Crystal, Symmetry, System, Theory, Remark, Result
strontium rhodium bismuth antimonide Sr2Rh4BiSb3, No. 21, -, HISS, -, density of states within about 0.4 eV of the Fermi level 0.506 states/eV per atom
lanthanum chromium nickel oxide La2CrNiO6, No. 148, -, r²SCAN, -, density of states within about 0.4 eV of the Fermi level 0.407 states/eV per atom; spin polarisation near the Fermi level 93.47 %; largest spin moment on one atom 2.275 μB; energy of mixing from LaNiO3 and LaCrO3 in the R-3c structure 8.256 meV/atom
Ca2Pt7CuP3, I-4m2, "neutral P vacancy (5-fold site), 26-atom cell", SOGGA, doubtful: the cell's symmetry or starting geometry may have kept it from a lower structure, density of states within about 0.4 eV of the Fermi level 0.540 states/eV per atom
intermetallic NbPt, No. 51, -, r²SCAN, -, density of states within about 0.4 eV of the Fermi level 0.790 states/eV per atom
Ni5Ge3, P63/mcm, "neutral Ni vacancy (8-fold site), 32-atom cell", r²SCAN, -, density of states within about 0.4 eV of the Fermi level 0.406 states/eV per atom
TiSn3S5Se3, No. 1, "neutral Sn vacancy (V_Sn) (site 1 of 3), supercell of 24 atoms", rVV10, "doubtful: the average over energy may be far from the value at the Fermi level itself, and can even change the other way", density of states within about 0.4 eV of the Fermi level 0.337 states/eV per atom
BaRuO3, P63mc, "F substituting for O, 5.56% F", vdW-DF2, "doubtful: the cells may differ in a second way, such as a distortion that only some of them made, so their differences needn't come from the stated change", density of states within about 0.4 eV of the Fermi level 0.550 states/eV per atom
Hf3Pt2PdZnIn2, No. 8, "neutral native Zn interstitial (Zn_i), supercell of 27 atoms", GGA-PBEsol, doubtful: it relaxed to a cell whose proportions differ from the given one's by over 8%, density of states within about 0.4 eV of the Fermi level 0.400 states/eV per atom
TiRh2Ni, P4/mmm, "Fe substituting for Ni, 1 in 8", HSE, -, density of states within about 0.4 eV of the Fermi level 0.373 states/eV per atom; spin polarisation near the Fermi level -30.67 %; largest spin moment on one atom 3.675 μB
L12 TiIr3, -, "Mo-for-Ir substitution (Mo_Ir), sublattice concentration 1/24", r²SCAN, -, density of states within about 0.4 eV of the Fermi level 0.710 states/eV per atom
intermetallic CaAu10Cu2, No. 2, "neutral N in an interstitial position (N_i), supercell of 26 atoms", HSEsol, -, density of states within about 0.4 eV of the Fermi level 0.242 states/eV per atom
LaAu4ZnAl2, R-3m, -, optB88-vdW, -, density of states within about 0.4 eV of the Fermi level 0.396 states/eV per atom
W2V2S7Se, No. 156, "neutral vanadium vacancy (Vac_V) (next to 6 S), supercell of 36 atoms", HSE06+D3(BJ), -, density of states within about 0.4 eV of the Fermi level 0.085 states/eV per atom; largest spin moment on one atom 1.089 μB
intermetallic Co8NiAg, No. 156, -, optB86b-vdW, -, density of states within about 0.4 eV of the Fermi level 0.947 states/eV per atom; spin polarisation near the Fermi level -58.46 %; largest spin moment on one atom 1.649 μB
intermetallic NiAu2Ga2, No. 156, -, HSE, -, density of states within about 0.4 eV of the Fermi level 0.318 states/eV per atom
L12 NbIr3, -, "Zn-for-Ir substitution (Zn_Ir), sublattice concentration 1/24", r²SCAN, -, density of states within about 0.4 eV of the Fermi level 0.395 states/eV per atom